Calculated properties

[HSE06-D3(BJ)//r2SCAN+rVV10] MgF2 (110) surface, reaction Mg* + 2 F* + THF(g) → Mg vacancy + MgF2(THF)(g) at a top Mg atom (originally bonded to 5 F), 1.58 nm² cell (remark: not checked against measurements): overall reaction energy, normalized per atom removed = 4.67 eV
[RPBE//r2SCAN+rVV10] SrF2(s) (space group Fm-3m), etch reaction SrF2(s) + 2 HBr(g) → SrBr2(g) + 2 HF(g) (remark: only r2SCAN+rVV10 has a lab check's verdict): overall reaction energy, normalized per atom removed = 2.65 eV
[r2SCAN+rVV10] fluorinated m-HfO2(-111), F areal density 18.3 × 10¹⁴ cm⁻², reaction Hf* + 4 F* + HCl(g) → Hf vacancy + HfF3Cl(g) + HF(g) at a top Hf atom (originally bonded to 6 F; already out on the surface, 6.3 Å from its lattice site), in a rebuilt form of the surface, 1.31 nm² cell (remark: this method missed its lab check on which materials etch; the surface has many rebuilt forms, and lower ones may exist; the surface is metastable, as it has a lower form): overall reaction energy, normalized per atom removed = 2.77 eV
[r2SCAN+rVV10] MnCl2 (10-14) surface, reaction Mn* + 2 Cl* + N2H4(g) → Mn vacancy + MnCl2(N2H4)(g) at a top Mn atom (originally bonded to 5 Cl), 1.58 nm² cell (remark: not checked against measurements): overall reaction energy, normalized per atom removed = 1.65 eV
[ωB97M-V//r2SCAN+rVV10] GaF3(01-12) with an extra GaF3 formula unit, reaction Ga* + 3 F* + 3 HBr(g) → GaBr3(g) + 3 HF(g) at the added Ga atom (originally bonded to 6 F), 2.01 nm² cell (remark: r2SCAN+rVV10 missed its lab check on which materials etch): overall reaction energy, normalized per atom removed = 1.21 eV
[HSE06-D3(BJ)//r2SCAN+rVV10] FeCl2(10-14), reaction Fe* + 2 Cl* + pyridine(g) → Fe vacancy + FeCl2(py)(g) (py = pyridine) at a top Fe atom (originally bonded to 5 Cl), 1.50 nm² cell (remark: not checked against measurements; includes a rearrangement of the surface; the vacancy's form may be peculiar to r2SCAN+rVV10): overall reaction energy, normalized per atom removed = 2.15 eV
[RPBE//r2SCAN+rVV10] ScF3(100) at its fivefold site, reaction Sc* + 3 F* + 2 iPrOH(g) → Sc vacancy + ScF(OiPr)2(g) + 2 HF(g) at a top Sc atom (originally bonded to 5 F), 1.62 nm² cell (remark: r2SCAN+rVV10 missed its lab check on which materials etch; includes a rearrangement of the surface; the vacancy's form may be peculiar to r2SCAN+rVV10): overall reaction energy, normalized per atom removed = 5.77 eV
[RPBE//r2SCAN+rVV10] LiF (100) surface, reaction Li* + F* + DME(g) → Li vacancy + LiF(DME)(g) (DME = 1,2-dimethoxyethane) at a top Li atom (originally bonded to 5 F), 1.18 nm² cell (remark: not checked against measurements): overall reaction energy, normalized per atom removed = 2.40 eV
[RPBE//r2SCAN+rVV10] LaF3(s) (space group P-3c1), etch reaction LaF3(s) + 2 CF3COOH(g) → LaF(CF3COO)2(g) + 2 HF(g) (remark: only r2SCAN+rVV10 has a lab check's verdict): overall reaction energy, normalized per atom removed = 2.31 eV
[HSE06-D3(BJ)//r2SCAN+rVV10] InF3 (01-12) surface, reaction In* + 3 F* + 2 Hdmae(g) → In vacancy + InF(dmae)2(g) + 2 HF(g) (dmae = 2-dimethylaminoethoxide) at a top In atom (originally bonded to 6 F), 1.17 nm² cell (remark: r2SCAN+rVV10 missed its lab check on which materials etch): overall reaction energy, normalized per atom removed = 3.61 eV
[rev-vdW-DF2//r2SCAN+rVV10] bulk Mo (space group Im-3m), etch reaction Mo(s) + 2 CO(g) → Mo(CO)2(g) (remark: not checked against measurements): overall reaction energy, normalized per atom removed = 3.24 eV
[r2SCAN+rVV10] fluorinated α-Al2O3(0001) with 15.3 F/nm², reaction Al* + 3 F* + 2 N2H4(g) → Al vacancy + AlF3(N2H4)2(g) at a top Al atom (originally bonded to 3 O and 3 F), 1.37 nm² cell (remark: not checked against measurements): overall reaction energy, normalized per atom removed = 1.82 eV